Calculated properties

According to rev-vdW-DF2//r²SCAN+rVV10, the removal of one surface atom as YF3(g) on HF adsorbed at 3.1 nm⁻² on hydroxylated bixbyite Y₂O₃(111) bearing 3.1 bridge-bonded OH per nm² (1.94 nm² cell) (remark: not checked against measurements; a rebuilt layer, which a real surface needn't reach; an upper bound) has a removal energy (at the easiest site found, with any ligands taken from the surface) of 6.53 eV.
According to rev-vdW-DF2//r²SCAN+rVV10, the removal of one surface atom as SiCl(g) on Si(111) with top-site H termination (one H per top Si atom) and 0.9 Cl per nm² substituted for H (1.15 nm² cell) (remark: not checked against measurements; an upper bound) has a removal energy (at the easiest site found, with any ligands taken from the surface) of 5.81 eV.